First-principles data

crystal & system & theory & remark & log10 of the Ru(0001)/SiOCH uptake rate ratio at 150 °C & log10 of the Ru(0001)/SiOCH uptake rate ratio at 250 °C & log10 of the Ru(0001)/SiOCH uptake rate ratio at 350 °C \\
\hline
bare Ru(0001) versus methylated amorphous SiO₂ (a model of SiOCH), with 2.8 Si-CH₃ and 1.4 OH per nm² & initial uptake of (benzene)(1,3-cyclohexadiene)ruthenium after the inhibitor bis(dimethylamino)dimethylsilane (100 Pa; a full layer wherever it stays), P_prec = 10 Pa & transition-state theory on rev-vdW-DF2//r2SCAN+rVV10 (no better than guessing on published processes) & this method missed its lab check on sticking probabilities; first steps on ideal surfaces, not a film's selectivity; one patch of a glass that a learned potential made; the slab may have a lower form; this approach missed its lab check on selectivity; uptake on Ru(0001) may be too high; uptake on SiOCH may be too low & 18.1 & 14.8 & 13.5 \\